bare W(110), C atom (in C8H13Pt; bonded to H and 2 C, and to 2 W of the surface; one of 2 alike) of reacted Pt(MeCp)Me3 (split into C8H13Pt (on W) and CH3 (on W)), coverage 0.88 per nm² | PBEsol ΔSCF on r2SCAN+rVV10 geometries (remark: not checked against measurements; other products may be lower) | core-level C 1s binding-energy shift (relative to C bonded to H, 2 C and Pt in gaseous Pt(MeCp)Me3, a mean over 4 such atoms, after adding the adsorbate-free surface's work function): -0.84 eV
amorphous Al2O3 with 7.2 F atoms/nm², C atom (bonded to O and 2 C; one of 2 alike) of intact adsorbed hexafluoroacetylacetone (enol), coverage 0.90 per nm² | PBEsol ΔSCF on r2SCAN+rVV10 geometries (remark: not checked against measurements; one small patch, and a learned potential made the glass; the surface is metastable, as it has a lower form; less sure, as electrons probably drifted into a level that the hole pulls down) | core-level C 1s binding-energy shift (relative to C bonded to O and 2 C in gaseous Hhfac, a mean over 2 such atoms): -0.06 eV
clean (001) face of HfO2 in the monoclinic phase, C atom (bonded to 2 H, C and Ga; one of 2 alike) of intact adsorbed GaEt3, coverage 0.95 per nm² | HSE06 ΔSCF on r2SCAN+rVV10 geometries (remark: not checked against measurements; the surface is metastable, as it has a lower form) | C 1s BE shift from C bonded to 2 H, C and Ga in gaseous GaEt3: -0.61 eV
bare β-Si3N4 (0001) surface, C atom (bonded to 2 O, and to N of the surface) of intact adsorbed CO2, coverage 0.67 per nm² | r2SCAN ΔSCF on r2SCAN+rVV10 geometries (remark: not checked against measurements; the surface is metastable, as it has a lower form; less sure, as electrons probably drifted into a level that the hole pulls down) | shift in C 1s core ionisation energy relative to carbon attached to 2 O in CO2 gas: -2.10 eV | C 1s core-level shift minus its initial-state part, relative to C bonded to 2 O in gas-phase CO2: -3.70 eV
α-cristobalite SiO2(101) slab with single (Q3) silanols at a coverage of 4.9 nm⁻², C atom (in a molecule with no bond to the surface; bonded to O and 2 C; one of 2 alike) of intact adsorbed acetylacetone (enol), coverage 0.61 per nm² | r2SCAN ΔSCF on r2SCAN+rVV10 geometries (remark: not checked against measurements) | C 1s CLS relative to the C bonded to O and 2 C in gas-phase acetylacetone (Hacac), with C–O bond 1.25 Å and C–C bonds 1.43 to 1.50 Å: 0.32 eV | initial-state part of the C 1s shift (relative to C bonded to O and 2 C in gaseous Hacac, C-O 1.25 Å, C-C 1.43 to 1.50 Å): 1.04 eV | final-state (screening) part of the C 1s shift (relative to C bonded to O and 2 C in gaseous Hacac, C-O 1.25 Å, C-C 1.43 to 1.50 Å): -0.72 eV
bare 4H-polytype SiC(11-20), C atom (in C2H5O; bonded to 3 H and C) of reacted EtOH (split into C2H5O (on Si) and H (on C)), coverage 0.93 per nm² | r2SCAN ΔSCF on r2SCAN+rVV10 geometries (remark: not checked against measurements; other products may be lower) | C 1s binding energy shift referenced to gas-phase ethanol (C bonded to 3 H and C): -0.89 eV | initial-state part of the C 1s shift (relative to C bonded to 3 H and C in gaseous EtOH): 0.51 eV | final-state (screening) part of the C 1s shift (relative to C bonded to 3 H and C in gaseous EtOH): -1.40 eV
surface-hydroxylated m-ZrO2(-111) (4.5 OH_br/nm²), C atom (bonded to H and 2 C; one of 5 alike) of intact adsorbed aniline, coverage 0.75 per nm² | r2SCAN ΔSCF on r2SCAN+rVV10 geometries (remark: not checked against measurements; a bond of the surface opens) | C 1s XPS chemical shift vs. C bonded to H and 2 C in gaseous aniline, mean of 5 such atoms: -0.61 eV | initial-state part of the C 1s shift (relative to C bonded to H and 2 C in gaseous aniline, a mean over 5 such atoms): 0.57 eV | final-state (screening) part of the C 1s shift (relative to C bonded to H and 2 C in gaseous aniline, a mean over 5 such atoms): -1.18 eV
Si(100)-(2×1), with one F on each dimer atom, C atom (bonded to 3 H and N; C-N 1.47 Å; one of 3 alike) of intact adsorbed HfCp(NMe2)3, coverage 0.85 per nm² | HSE06 ΔSCF on r2SCAN+rVV10 geometries (remark: not checked against measurements; partly dissociated, with a bond stretched by over 18%; at best metastable, as a reacted form is lower) | C 1s core-level shift (CLS) from the C site with 3 H and one N as bonded neighbors in gas-phase Hf(C5H5)(NMe2)3: 0.61 eV
clean, distorted cubic TaN(100) surface, C atom (bonded to H and 2 C; C-C 1.37 to 1.46 Å) of intact adsorbed Pt(MeCp)Me3, coverage 0.65 per nm² | PBEsol ΔSCF on r2SCAN+rVV10 geometries (remark: not checked against measurements; the thin slab distorts; the surface is metastable, as it has a lower form; partly dissociated, with a bond stretched by over 18%; the slab is probably too thin, so it may be 0.4 eV off) | core-level C 1s binding-energy shift (relative to C bonded to H, 2 C and Pt in gaseous Pt(MeCp)Me3, 1.43, 1.43 and 2.33 Å from its heavy neighbours, after adding the adsorbate-free surface's work function): -2.29 eV
Ru(0001), with a quarter layer of O in hcp hollows (2×2), C atom (in C8H13Pt; bonded to H, 2 C and Pt; one of 4 alike) of the adsorbed product of the step Pt(MeCp)Me3 → Pt(MeCp)Me2* + Me*, coverage 0.99 per nm² | r2SCAN ΔSCF on r2SCAN+rVV10 geometries (remark: not checked against measurements; the product may have lower forms) | core-level C 1s binding-energy shift (relative to C bonded to H, 2 C and Pt in gaseous Pt(MeCp)Me3, C-C 1.43 Å, C-Pt 2.33 Å, after adding the adsorbate-free surface's work function): -0.37 eV | initial-state part of the C 1s shift (relative to C bonded to H, 2 C and Pt in gaseous Pt(MeCp)Me3, C-C 1.43 Å, C-Pt 2.33 Å, after adding the adsorbate-free surface's work function): 1.68 eV | final-state (screening) part of the C 1s shift (relative to C bonded to H, 2 C and Pt in gaseous Pt(MeCp)Me3, C-C 1.43 Å, C-Pt 2.33 Å, after adding the adsorbate-free surface's work function): -2.05 eV